DFT (r2SCAN) predicts that TiCr$_2$MnO$_8$ [Cm] has an E$_f$ of -2.3 eV/atom.
SevenNet-l3i5+D3(BJ) (machine-learned potential) gives Al$_5$In$_2$GaSb$_4$As$_4$ [P1] an E$_f$ of 0.0 eV/atom.